Relaxed structures from a DFT study of the aqueous cleavage of the Al-As bond of Al(OH)2(H2O)-AsH2 (a cluster model of AlAs) by OH⁻; 3 further explicit waters, hydrolysis

They can include metastable forms and fragments. Learned potentials proposed many of the starting structures.

The reactants' complex (1 Al, 1 As, 13 H and 7 O atoms, charge -1, singlet), relaxed in B3LYP-D4 in a continuum of water:
22
pbc="F F F"
O -1.198 -0.794 -1.534
Al 0.195 -1.298 -0.556
O 1.236 0.149 -0.431
O -0.452 -1.718 1.045
As 1.374 -3.235 -1.558
O 1.221 1.608 1.862
O -0.004 2.51 -1.27
O -1.379 0.585 2.203
O -2.408 1.335 -0.306
H -1.844 -1.485 -1.738
H 2.125 0.058 -0.801
H 1.274 1.078 1.023
H 0.161 -2.137 1.665
H 2.2 -2.398 -2.536
H 2.491 -3.251 -0.514
H 1.231 2.531 1.571
H -0.904 2.278 -0.954
H 0.508 1.7 -1.043
H -1.111 -0.298 1.839
H -0.527 1.075 2.2
H -2.057 0.545 -0.789
H -2.131 1.162 0.623

The products' complex (1 Al, 1 As, 13 H and 7 O atoms, charge -1, singlet), relaxed in B3LYP-D4 in a continuum of water:
22
pbc="F F F"
O -1.621 0.047 -0.195
Al -0.556 -0.544 1.094
O -1.41 -0.274 2.613
O -0.192 -2.246 0.758
As -0.542 3.387 0.816
O 2.3 -0.36 -1.29
O 1.564 -3.062 -1.095
O -0.169 0.311 -2.524
O 1.055 0.2 1.071
H -2.043 0.902 -0.037
H -0.925 -0.461 3.429
H 0.878 -2.793 -0.42
H -0.918 -2.877 0.851
H -0.915 4.866 0.798
H -1.967 2.943 1.125
H 0.736 0.113 -2.197
H 2.159 -1.333 -1.32
H 1.056 -3.33 -1.875
H -0.727 3.231 -0.689
H -0.726 0.228 -1.711
H 1.903 -0.108 -0.415
H 1.059 1.159 1.213

An intermediate (1 Al, 1 As, 13 H and 7 O atoms, charge -1, singlet), relaxed in B3LYP-D4 in a continuum of water:
22
pbc="F F F"
O 2.285 -0.449 1.117
Al 0.929 -1.077 0.194
O 1.338 -2.576 -0.599
O 0.515 0.147 -1.117
As -2.106 -0.879 -2.629
O -0.175 2.416 0.013
O -2.36 0.813 0.681
O -0.511 -1.074 1.2
O 1.729 2.061 1.974
H 3.167 -0.495 0.722
H 0.689 -2.937 -1.219
H -0.311 -0.145 -1.693
H 0.292 1.071 -0.764
H -1.558 -1.09 -4.045
H -1.804 -2.328 -2.23
H 0.447 2.373 0.78
H -1.013 2.009 0.336
H -0.549 -1.629 1.99
H -1.727 0.084 0.922
H -2.639 0.584 -0.221
H 1.973 1.133 1.712
H 1.388 1.988 2.877
